vdW-DF2 gives tetragonal Hf4SnBN4 (I4/m) a ΔE_f of -1.13 eV/atom. PBEsol gives orthorhombic Lu2NiIrAl4 (Amm2) (biaxially strained by +1.5% in the (010) plane) an electronic DOS in a window of about ±0.2 eV centered on the Fermi energy of 0.524 states/eV per atom, an E_strain of 3.523 meV per atom and a half-trace of the in-plane stress tensor (compression negative) of 2.165 GPa. r²SCAN predicts that Pt5ZnSi (P4/mmm) has a stiffness matrix element C44 of 81.93 GPa, a Hill-averaged Poisson ratio of 0.344, a longitudinal sound velocity v_l (polycrystalline) of 4.463 km s⁻¹, a transverse wave speed c_T in a polycrystalline solid of 2.179 km s⁻¹ and a θ_D from elastic constants of 294.5 K. r²SCAN-L predicts that Ta5Cr4 (I4/mmm) (-1% biaxial strain in the (110) plane) has an electronic DOS in a window of about ±0.2 eV centered on the Fermi energy of 0.849 states/eV per atom. PBEsol predicts that TaW2 (Fd-3m) has a ΔE_f of 0.08 eV/atom. HSE06 predicts that tetragonal Sr2Lu2O5 (P4/mmm) has a calculated band gap of 3.65 eV. r²SCAN predicts that A15 V3Si (Pm-3n) (+1.5% uniaxial strain along [111], other dimensions held) (remark: doubtful) has an E_strain of 2.276 meV per atom. r²SCAN gives Ag2Cu2TiS4 (I-42m) a lowest ω_opt(Γ) (< 0 if imaginary) of 46.61 cm⁻¹.